{"compound": "Sc2B2S", "space_group": "P-6m2, hexagonal", "system": "(10-11) face", "method": "r²SCAN", "surface formation energy [J/m2]": 1.65}
{"compound": "CaWO4 (calcium tungsten oxide)", "space_group": "Cmcm, orthorhombic", "method": "r2SCAN0", "computed band gap Eg [eV]": 7.33}
{"compound": "BaCu2Zn9", "space_group": "I41/amd, tetragonal", "system": "(321) face", "method": "r²SCAN", "surface formation energy [J/m2]": 1.09}
{"compound": "Ti4ON4", "space_group": "I4/mmm", "system": "double counting: following, bands: r2scan, kelvin: 600, wavelength: 633", "method": "r2SCAN+DMFT at 600 K with no U on the anions, paramagnetic, from the conductivity under 0.5 eV", "effective plasma frequency ωp from the DMFT optical spectral weight below 0.5 eV [eV]": 4.28}
{"compound": "Li4Fe2Cr3V3O16", "space_group": "Cm, monoclinic", "method": "r2SCAN+U", "thermal-conductivity-weighted median phonon mean free path Λ50 at 300 K (Boltzmann transport, r2SCAN with Hubbard U) [nm]": 18.6, "Γ_4ph/Γ_total of heat-carrying phonons at 300 K (r2SCAN+U, BTE) [%]": 12.1}
{"compound": "Zn3BeS4", "space_group": "R3m, rhombohedral", "method": "r²SCAN", "atomic volume [Å³/atom]": 18.3}
{"compound": "P2S3 (diphosphorus trisulfide)", "space_group": "P2/c, monoclinic", "method": "r2SCAN+rVV10", "mass density [g/cc]": 2.28, "cohesive energy [eV/atom]": 3.45}
{"compound": "YSi5O", "space_group": "R-3m, rhombohedral", "system": "temperature: 300", "method": "Boltzmann equation in PET-MAD, on a structure that the potential relaxed and DFT didn't", "Tr(κL)/3 at 300 K (BTE, ML interatomic potential) [W/(m K)]": 20.24, "lattice thermal conductivity (LTC) along the highest-LTC direction, MLFF-based BTE, 300 K [W/(m K)]": 26.45, "lattice thermal conductivity along the least conductive direction at 300 K (BTE, machine-learned potential) [W/(m K)]": 7.82, "κph anisotropy ratio (max/min, 300 K, MLFF + BTE)": 3.38, "Tr(κL)/3 of the isotope-pure crystal at 300 K from the phonon Boltzmann equation with an ML interatomic potential [W/(m K)]": 20.90, "average fractional linewidth Γ/ω at T = 300 K from the phonon BTE with an ML potential [%]": 0.70}
{"compound": "Li4Ti4Ni5Ge5", "space_group": "I-4, tetragonal", "system": "temperature: 600, bands: hse06, doping: 21", "method": "r2SCAN's bands fitted to HSE06's (with spin-orbit coupling)", "band gap Eg used in the calculation (HSE06 including spin–orbit interaction, overlap counted as negative) [eV]": 0.78}
{"compound": "BaAgCuSiTe4", "space_group": "Cc, monoclinic", "method": "r²SCAN", "formation energy [eV/atom]": -0.63}
{"compound": "CsLuGeO4", "space_group": "Pna21", "method": "r2SCANh", "optical dielectric constant": 2.64, "frequency of the softest optical mode at the Brillouin-zone center [1/cm]": -59, "highest Γ-point phonon frequency including LO–TO splitting [1/cm]": 934}
{"compound": "Ti3Ru3AsP2", "space_group": "Pnma, orthorhombic", "method": "r2SCAN+rVV10", "formation energy [eV/atom]": -1.01}
{"compound": "Pt7Te6", "space_group": "R-3m, rhombohedral", "method": "r2SCAN+D4", "mass density [g/cc]": 12.08, "energy relative to competing phases [meV/atom]": 34, "total DOS at the Fermi energy [per eV per atom]": 0.47}
{"compound": "Sc7O2N5", "space_group": "P-1, triclinic", "method": "r2SCAN, from the optical spectrum", "intraband plasma frequency [eV]": 4.75}
{"compound": "Mo2TcGe", "space_group": "P42/mmc, tetragonal", "system": "(211) face", "method": "GGA-PBEsol", "surface formation energy [J/m2]": 2.43}
{"compound": "Rb6PdGe4Cl24", "space_group": "C2/m, monoclinic", "method": "r²SCAN", "atomic volume [Å³/atom]": 30.8}
{"compound": "W4Al3B4", "space_group": "P42/nmc, tetragonal", "method": "Meep, on r2SCAN+rVV10", "image contrast of the mask's dense lines [%]": 95.4, "mask's best-focus shift between two pitches [nm]": 4.9}
{"compound": "FeTe", "space_group": "Cmme", "system": "double counting: fixed, bands: r2scan, kelvin: 600", "method": "r2SCAN+DMFT at 600 K with a fixed double counting, paramagnetic, with an assumed rate for phonons", "DMFT resistivity at 600 K [uOhm cm]": 503}
{"compound": "BaCu14O8", "space_group": "Pban, orthorhombic", "method": "r2SCAN+U", "total magnetic moment per atom [μB/atom]": 0.00}
{"compound": "Ag3HgVO4", "space_group": "P1", "system": "start: r²SCAN, carriers: holes", "method": "G0W0 from r2SCAN, with spin-orbit coupling where it matters, at 300 K", "G0W0 hole density-of-states effective mass [m0]": 1.02}
{"compound": "VS3", "space_group": "Pnnm, orthorhombic", "system": "(102) face", "method": "r²SCAN", "surface formation energy [J/m2]": 0.47}
{"compound": "BiAsO3", "space_group": "P21/c, monoclinic", "method": "r2SCAN+D4", "formation energy [eV/atom]": -1.39}
{"compound": "RuAl2", "space_group": "P6222, hexagonal", "method": "r²SCAN", "shear modulus μ [GPa]": 114, "modulus of elasticity in tension [GPa]": 283}
{"compound": "Cu5Te4", "space_group": "P4mm, tetragonal", "method": "r²SCAN", "B0 [GPa]": 33}